DFT results

DD-r2SCANH with spin-orbit coupling run on tetragonal LaBiO2Te (#107) finished: calculated band gap = 1.26 eV
HSE06 run on AgAlCl4 (P-42c) finished: calculated band gap = 5.09 eV
HSE06 run on trigonal MgAu2O6 (#162) finished: calculated band gap = 2.35 eV
HSE06 run on orthorhombic AuCl (#72) finished: calculated band gap = 3.23 eV
r2SCAN+rVV10 run on tetragonal Fe2SbSe4Br (#87) finished: calculated band gap = 0.08 eV
GW (G₀W₀@HSE06) run on tetragonal Ba3Bi2O6 (#139) finished: calculated band gap = 1.67 eV
HSE06 run on orthorhombic Li3PS4 (#31) finished: calculated band gap = 3.95 eV
HSE06 run on AgHgSI (P212121) finished: calculated band gap = 2.47 eV